Formula; Space group; Theory; ⟨dNN⟩ (Ni site, 14-fold coordination) [Å]
Ni2Cu3Al3; C2/m; r²SCAN; 2.701